First-principles data

Formula & Space group & Method & Average DOS within approximately ±0.2 eV of the Fermi level [states/eV per atom] \\
\hline
orthorhombic PtRu$_4$ & Immm, no. 71 & r2SCAN & 0.813 \\